At the DFT-r2SCAN level, Na2PdF4 (P21/c) shows a √⟨u²⟩ per Cartesian component for Na at 0 K of 0.066 Å, a √⟨u²⟩ per Cartesian component for Pd at 0 K of 0.039 Å and a √⟨u²⟩ per Cartesian component for F at 0 K of 0.067 Å.

According to DFT-r2SCAN, Ag3Mg2PtO6 (C2/m) has a √⟨u²⟩ per Cartesian component for Ag at 0 K of 0.040 Å, a √⟨u²⟩ per Cartesian component for Mg at 0 K of 0.049 Å, a √⟨u²⟩ per Cartesian component for Pt at 0 K of 0.026 Å and a √⟨u²⟩ per Cartesian component for O at 0 K of 0.052 Å.

At the DFT-r2SCAN level, Ga2Al2GeO8 (C2/m) shows a √⟨u²⟩ per Cartesian component for Ga at 0 K of 0.035 Å, a √⟨u²⟩ per Cartesian component for Al at 0 K of 0.042 Å, a √⟨u²⟩ per Cartesian component for Ge at 0 K of 0.033 Å and a √⟨u²⟩ per Cartesian component for O at 0 K of 0.050 Å.

According to DFT-r2SCAN, ε-tantalum nitride (P-62m) has a √⟨u²⟩ per Cartesian component for Ta at 0 K of 0.024 Å and a √⟨u²⟩ per Cartesian component for N at 0 K of 0.046 Å.

According to DFT-r2SCAN, Gd2OSe2 (Pnma) has a √⟨u²⟩ per Cartesian component for Gd at 0 K of 0.034 Å, a √⟨u²⟩ per Cartesian component for O at 0 K of 0.055 Å and a √⟨u²⟩ per Cartesian component for Se at 0 K of 0.042 Å.

According to r2SCAN+U, Ba2Ni2ClF7 (P21/m) has a √⟨u²⟩ per Cartesian component for Ba at 0 K of 0.038 Å, a √⟨u²⟩ per Cartesian component for Ni at 0 K of 0.041 Å, a √⟨u²⟩ per Cartesian component for Cl at 0 K of 0.056 Å and a √⟨u²⟩ per Cartesian component for F at 0 K of 0.065 Å.

At the r2SCAN+U level, FeP2O7 (P21/m) shows a √⟨u²⟩ per Cartesian component for Fe at 0 K of 0.044 Å, a √⟨u²⟩ per Cartesian component for P at 0 K of 0.044 Å and a √⟨u²⟩ per Cartesian component for O at 0 K of 0.066 Å.

According to DFT-r2SCAN, octalithium silicate (Li8SiO6) (P63cm) has a √⟨u²⟩ per Cartesian component for Li at 0 K of 0.078 Å, a √⟨u²⟩ per Cartesian component for Si at 0 K of 0.041 Å and a √⟨u²⟩ per Cartesian component for O at 0 K of 0.056 Å.

According to DFT-r2SCAN, Ba3Ta2O7 (I4/mmm) has a √⟨u²⟩ per Cartesian component for Ba at 0 K of 0.036 Å, a √⟨u²⟩ per Cartesian component for Ta at 0 K of 0.026 Å and a √⟨u²⟩ per Cartesian component for O at 0 K of 0.057 Å.

At the DFT-r2SCAN level, MgSO4 (Pnma) shows a √⟨u²⟩ per Cartesian component for Mg at 0 K of 0.053 Å, a √⟨u²⟩ per Cartesian component for S at 0 K of 0.041 Å and a √⟨u²⟩ per Cartesian component for O at 0 K of 0.059 Å.

According to r2SCAN+U, Sr3CoInO6 (R-3c) has a √⟨u²⟩ per Cartesian component for Sr at 0 K of 0.037 Å, a √⟨u²⟩ per Cartesian component for Co at 0 K of 0.034 Å, a √⟨u²⟩ per Cartesian component for In at 0 K of 0.032 Å and a √⟨u²⟩ per Cartesian component for O at 0 K of 0.055 Å.

At the r2SCAN+rVV10 level, CuGeO3 (C2/m) shows a √⟨u²⟩ per Cartesian component for Cu at 0 K of 0.041 Å, a √⟨u²⟩ per Cartesian component for Ge at 0 K of 0.037 Å and a √⟨u²⟩ per Cartesian component for O at 0 K of 0.055 Å.

At the r2SCAN+rVV10 level, copper tungsten sulfide (Cu2WS4) (P-42m) shows a √⟨u²⟩ per Cartesian component for Cu at 0 K of 0.051 Å, a √⟨u²⟩ per Cartesian component for W at 0 K of 0.032 Å and a √⟨u²⟩ per Cartesian component for S at 0 K of 0.053 Å.

At the DFT-r2SCAN level, calcium hexafluoroplatinate (CaPtF6) (R-3) shows a √⟨u²⟩ per Cartesian component for Ca at 0 K of 0.052 Å, a √⟨u²⟩ per Cartesian component for Pt at 0 K of 0.034 Å and a √⟨u²⟩ per Cartesian component for F at 0 K of 0.070 Å.

According to r2SCAN+U, CaFeSn(PO4)3 (R3c) has a √⟨u²⟩ per Cartesian component for Ca at 0 K of 0.053 Å, a √⟨u²⟩ per Cartesian component for Fe at 0 K of 0.040 Å, a √⟨u²⟩ per Cartesian component for Sn at 0 K of 0.031 Å, a √⟨u²⟩ per Cartesian component for P at 0 K of 0.039 Å and a √⟨u²⟩ per Cartesian component for O at 0 K of 0.062 Å.

According to r2SCAN+rVV10, K2MgSn2S6 (C2/m) has a √⟨u²⟩ per Cartesian component for K at 0 K of 0.064 Å, a √⟨u²⟩ per Cartesian component for Mg at 0 K of 0.060 Å, a √⟨u²⟩ per Cartesian component for Sn at 0 K of 0.038 Å and a √⟨u²⟩ per Cartesian component for S at 0 K of 0.052 Å.

According to r2SCAN+U, huntite-type lanthanum iron borate has a √⟨u²⟩ per Cartesian component for La at 0 K of 0.037 Å, a √⟨u²⟩ per Cartesian component for Fe at 0 K of 0.039 Å, a √⟨u²⟩ per Cartesian component for B at 0 K of 0.052 Å and a √⟨u²⟩ per Cartesian component for O at 0 K of 0.057 Å.

According to DFT-r2SCAN, orthorhombic zinc tantalate has a √⟨u²⟩ per Cartesian component for Zn at 0 K of 0.043 Å, a √⟨u²⟩ per Cartesian component for Ta at 0 K of 0.028 Å and a √⟨u²⟩ per Cartesian component for O at 0 K of 0.054 Å.

According to DFT-r2SCAN, dicalcium cuprate (Ca2CuO3) (Immm) has a √⟨u²⟩ per Cartesian component for Ca at 0 K of 0.046 Å, a √⟨u²⟩ per Cartesian component for Cu at 0 K of 0.038 Å and a √⟨u²⟩ per Cartesian component for O at 0 K of 0.058 Å.

At the DFT-r2SCAN level, Ag3Ga2AlSe6 (I-4) shows a √⟨u²⟩ per Cartesian component for Ag at 0 K of 0.056 Å, a √⟨u²⟩ per Cartesian component for Ga at 0 K of 0.045 Å, a √⟨u²⟩ per Cartesian component for Al at 0 K of 0.053 Å and a √⟨u²⟩ per Cartesian component for Se at 0 K of 0.045 Å.

At the DFT-r2SCAN level, Be2Ge2AsP3 (C2) shows a √⟨u²⟩ per Cartesian component for Be at 0 K of 0.066 Å, a √⟨u²⟩ per Cartesian component for Ge at 0 K of 0.039 Å, a √⟨u²⟩ per Cartesian component for As at 0 K of 0.039 Å and a √⟨u²⟩ per Cartesian component for P at 0 K of 0.046 Å.

At the r2SCAN+rVV10 level, calcium hydride iodide (CaHI) (P4/nmm) shows a √⟨u²⟩ per Cartesian component for Ca at 0 K of 0.054 Å, a √⟨u²⟩ per Cartesian component for H at 0 K of 0.139 Å and a √⟨u²⟩ per Cartesian component for I at 0 K of 0.044 Å.

At the DFT-r2SCAN level, Zr6C3N2 (C2/m) shows a √⟨u²⟩ per Cartesian component for Zr at 0 K of 0.031 Å, a √⟨u²⟩ per Cartesian component for C at 0 K of 0.052 Å and a √⟨u²⟩ per Cartesian component for N at 0 K of 0.052 Å.

According to DFT-r2SCAN, Zr5Al3N (P63/mcm) has a √⟨u²⟩ per Cartesian component for Zr at 0 K of 0.038 Å, a √⟨u²⟩ per Cartesian component for Al at 0 K of 0.055 Å and a √⟨u²⟩ per Cartesian component for N at 0 K of 0.055 Å.

According to DFT-r2SCAN, ordered Ba1.5Ca0.5Sn (Ibam) has a √⟨u²⟩ per Cartesian component for Ba at 0 K of 0.047 Å, a √⟨u²⟩ per Cartesian component for Ca at 0 K of 0.057 Å and a √⟨u²⟩ per Cartesian component for Sn at 0 K of 0.045 Å.

According to DFT-r2SCAN, beta-La2WO6 (P212121) has a √⟨u²⟩ per Cartesian component for La at 0 K of 0.035 Å, a √⟨u²⟩ per Cartesian component for W at 0 K of 0.028 Å and a √⟨u²⟩ per Cartesian component for O at 0 K of 0.059 Å.

At the r2SCAN+rVV10 level, Zn4(P2S6)3 (C2/m) shows a √⟨u²⟩ per Cartesian component for Zn at 0 K of 0.051 Å, a √⟨u²⟩ per Cartesian component for P at 0 K of 0.050 Å and a √⟨u²⟩ per Cartesian component for S at 0 K of 0.059 Å.

At the DFT-r2SCAN level, Co3S4 (Fd-3m) shows a √⟨u²⟩ per Cartesian component for Co at 0 K of 0.038 Å and a √⟨u²⟩ per Cartesian component for S at 0 K of 0.045 Å.

At the DFT-r2SCAN level, Ti3NiAl2N (Fd-3m) shows a √⟨u²⟩ per Cartesian component for Ti at 0 K of 0.040 Å, a √⟨u²⟩ per Cartesian component for Ni at 0 K of 0.040 Å, a √⟨u²⟩ per Cartesian component for Al at 0 K of 0.045 Å and a √⟨u²⟩ per Cartesian component for N at 0 K of 0.051 Å.

At the DFT-r2SCAN level, indium titanate (In2TiO5) (Pnma) shows a √⟨u²⟩ per Cartesian component for In at 0 K of 0.034 Å, a √⟨u²⟩ per Cartesian component for Ti at 0 K of 0.038 Å and a √⟨u²⟩ per Cartesian component for O at 0 K of 0.056 Å.

According to DFT-r2SCAN, LaAs2P (Pm) has a √⟨u²⟩ per Cartesian component for La at 0 K of 0.035 Å, a √⟨u²⟩ per Cartesian component for As at 0 K of 0.044 Å and a √⟨u²⟩ per Cartesian component for P at 0 K of 0.051 Å.

According to r2SCAN+rVV10, Zn2SnSe4 (I-4) has a √⟨u²⟩ per Cartesian component for Zn at 0 K of 0.049 Å, a √⟨u²⟩ per Cartesian component for Sn at 0 K of 0.038 Å and a √⟨u²⟩ per Cartesian component for Se at 0 K of 0.044 Å.